Simulation summary

crystal & space group & method & remark & E$_{form}$ [eV atom⁻¹] \\
\hline
Pb$_{3}$S$_{2}$Se & C2/c & TM & doubtful: it includes the strain energy of another functional's geometry & -0.58 \\
Na$_{4}$AuIBrCl & P2/m & r²SCAN & - & -1.40 \\
LaIrSiO & P4/nmm & HSE06 & - & -2.00 \\
Al7NAs6 & R3m & PET-OMat-S (machine-learned potential) & - & -0.43 \\